With PBE, we obtain for rutile VO2 (P42/mnm) (+1.5% shear strain between [001] and [110]) a mean nearest-neighbour (NN) spacing of 1.921 angstrom, a shortest bond length from V to its first coordination sphere of 1.917 angstrom and a longest V bond length in the first coordination shell of 1.946 angstrom.
With r2SCAN, we obtain for a 2D sheet of Mo₂SSe₃ (biaxial in-plane strain ε = -1.6%) a mean nearest-neighbour (NN) spacing of 2.457 angstrom, a thickness between the outermost atoms of 3.400 angstrom, a shortest bond length from Se to its first coordination sphere of 2.515 angstrom and a longest Se bond length in the first coordination shell of 2.529 angstrom.
With PBE, we obtain for 2H-CuGaO2 (P63/mmc) (+3% biaxial strain in the (0001) plane, other dimensions held) a mean nearest-neighbour (NN) spacing of 1.930 angstrom, a shortest bond length from O to its first coordination sphere of 1.887 angstrom and a longest O bond length in the first coordination shell of 2.059 angstrom.
With PBE, we obtain for PbCd₂F₆ (I4/mmm, tetragonal) ((001) plane strained biaxially by +3%, remaining dimensions unchanged) a mean nearest-neighbour (NN) spacing of 2.464 angstrom, a shortest bond length from Pb to its first coordination sphere of 2.578 angstrom and a longest Pb bond length in the first coordination shell of 2.578 angstrom.
With PBEsol, we obtain for Ge₇Si₅ (Cm, monoclinic) (shear strain of +3% between the [001] and [010] directions) a mean nearest-neighbour (NN) spacing of 2.389 angstrom, a shortest bond length from Ge to its first coordination sphere of 2.392 angstrom and a longest Ge bond length in the first coordination shell of 2.466 angstrom.
Calculations on Mn2CoCuSb2 (P-4m2) (+3% biaxial strain in the (100) plane, other dimensions held) with PBEsol yield a mean nearest-neighbour (NN) spacing of 2.552 angstrom, a shortest bond length from Co to its first coordination sphere of 2.518 angstrom and a longest Co bond length in the first coordination shell of 2.560 angstrom.
Calculations on SnGe₄SeTe₄ (R3m, rhombohedral) (uniaxial [0001] strain of +1.5%, laterally clamped) with PBEsol yield a mean nearest-neighbour (NN) spacing of 2.835 angstrom, a shortest bond length from Te to its first coordination sphere of 2.833 angstrom and a longest Te bond length in the first coordination shell of 3.152 angstrom.
Calculations on ZrSn₃O₈ (P2, monoclinic) (using the Sn₃GeO₈ cell parameters) with PBEsol yield a mean nearest-neighbour (NN) spacing of 1.995 angstrom and a Zr-site bond length averaged over the 6 nearest neighbours of 2.064 angstrom.